First-principles data

O vacancy near the interface of a-SiO2 on ML MoS2, 4.5 Å into the amorphous SiO2 from interface 1, total charge +1, reaction: Si-H-Si → Si-Si + H on a nearby anion; r²SCAN+rVV10 + transition-state theory with a kT/h prefactor (remark: one path at one site in one model; not checked against measurements); log10(kf/s⁻¹) with zero-point energy correction at 125 °C -12.4; log10(kf/s⁻¹) with zero-point energy correction at 400 °C -1.8
a regular N atom near the interface of nitrided SiO2 on the polar faces of 4H-SiC, 1.0 Å into the 4H-SiC from interface 2, the C face, (000-1), of 4H-SiC against nitrided SiO2, total charge +1, reaction: H in a bond of the channel → H on the interface's N; HSE06 + transition-state theory with a kT/h prefactor (remark: one path at one site in one model; the reactants have a lower arrangement; not checked against measurements); log10(kf/s⁻¹) with zero-point energy correction at 125 °C 9.4; log10(kf/s⁻¹) with zero-point energy correction at 400 °C 11.1
O vacancy adjacent to the Si(001)/SiO2 interface in model 3, 0.1 Å into the amorphous SiO2 from interface 1, total charge 0, reaction: Si-Si + NH3 → Si-NH2 + H-Si; r²SCAN + transition-state theory with a kT/h prefactor (remark: one path at one site in one model; the bonds that change differ from those named; not checked against measurements); log10(kf/s⁻¹) with zero-point energy correction at 125 °C -7.2; log10(kf/s⁻¹) with zero-point energy correction at 400 °C 1.2; log10 of the backward rate constant in s⁻¹, including ZPE correction, at 125 °C -13.7; log10 of the backward rate constant in s⁻¹, including ZPE correction, at 400 °C -2.6
trivalent Si center back-bonded to two Si atoms and one O atom near the Si(001)/HfSiO4 interface, 0.7 Å into the Si from interface 1, the upper (001) face of Si against HfSiO4, total charge -1, reaction: Si-H → H in one of that atom's back bonds; HSE06 + transition-state theory with a kT/h prefactor (remark: one path at one site in one model; a carrier stays in the bands, so the reacting atoms have another charge; this method missed its lab check); log10(kf/s⁻¹) with zero-point energy correction at 125 °C -12.2; log10(kf/s⁻¹) with zero-point energy correction at 400 °C -1.7
N dangling bond (backed by two Ga and one Al) near the interface of SiO2 on the polar faces of Al0.25Ga0.75N, 0.8 Å into the Al0.25Ga0.75N from interface 2, the N face, (000-1), of Al0.25Ga0.75N against SiO2, total charge 0, reaction: N-H + H′2 → N-H′ + HH′; r²SCAN+rVV10 + transition-state theory with a kT/h prefactor (remark: one path at one site in one model; not checked against measurements); log10(kf/s⁻¹) with zero-point energy correction at 125 °C -14.3; log10(kf/s⁻¹) with zero-point energy correction at 400 °C -3.0; log10 of the backward rate constant in s⁻¹, including ZPE correction, at 125 °C -14.4; log10 of the backward rate constant in s⁻¹, including ZPE correction, at 400 °C -3.0
O vacancy near the interface of SiO2 on polar GaN surfaces, 5.5 Å into the amorphous SiO2 from interface 2, the N face, (000-1), of GaN against SiO2, total charge 0, reaction: Si-Si + H2 → Si-H + H-Si; r²SCAN + transition-state theory with a kT/h prefactor (remark: one path at one site in one model; may include a change elsewhere in the stack; not checked against measurements); log10(kf/s⁻¹) with zero-point energy correction at 125 °C -11.1; log10(kf/s⁻¹) with zero-point energy correction at 400 °C -1.1; log10 of the backward rate constant in s⁻¹, including ZPE correction, at 125 °C -26.4; log10 of the backward rate constant in s⁻¹, including ZPE correction, at 400 °C -10.1
Si dangling bond back-bonded to three O atoms near the interface of SiO2 on Si0.75Ge0.25(001) strained to Si, 3.6 Å into the amorphous SiO2 from interface 2, total charge 0, reaction: Si-H + H2S → Si-SH + H2; RPBE + transition-state theory with a kT/h prefactor (remark: one path at one site in one model; not checked against measurements); log10(kf/s⁻¹) with zero-point energy correction at 125 °C -5.6; log10(kf/s⁻¹) with zero-point energy correction at 400 °C 2.2
In dangling bond with two P and one O back bonds near the interface between Al2O3 and In-terminated InP(001), 0.4 Å into the InP from interface 2, the lower cation-terminated (001) face of InP against Al2O3, total charge 0, reaction: In-H → H in one of that atom's back bonds; RPBE + transition-state theory with a kT/h prefactor (remark: one path at one site in one model; the bonds that change differ from those named; not checked against measurements); log10(kf/s⁻¹) with zero-point energy correction at 125 °C -1.2; log10(kf/s⁻¹) with zero-point energy correction at 400 °C 4.8
regular Al–O bond near the a-Al2O3/β-Ga2O3(-201) interface, 1.1 Å into the amorphous Al2O3 from interface 2, total charge 0, reaction: Al-O + H2 → Al-H + H-O; RPBE + transition-state theory with a kT/h prefactor (remark: one path at one site in one model; not checked against measurements); log10(kf/s⁻¹) with zero-point energy correction at 125 °C -2.1; log10(kf/s⁻¹) with zero-point energy correction at 400 °C 4.2
regular O atom near the interface of Al2O3 on As-terminated In0.5Ga0.5As(001), 1.0 Å into the amorphous Al2O3 from interface 1, the upper As-terminated (001) face of In0.5Ga0.5As against Al2O3, total charge +1, reaction: H in a bond of the channel → H on the interface's O; HISS + transition-state theory with a kT/h prefactor (remark: one path at one site in one model; not checked against measurements); log10(kf/s⁻¹) with zero-point energy correction at 125 °C 2.7; log10(kf/s⁻¹) with zero-point energy correction at 400 °C 7.1; log10 of the backward rate constant in s⁻¹, including ZPE correction, at 125 °C 7.2; log10 of the backward rate constant in s⁻¹, including ZPE correction, at 400 °C 9.8